Calculated properties

trigonal barium ruthenium oxide (BaRu₂O₆) (P-31m) by r²SCAN → density 5.38 g/cm³, energy above competing phases -34 meV/atom, cohesive energy 5.19 eV/atom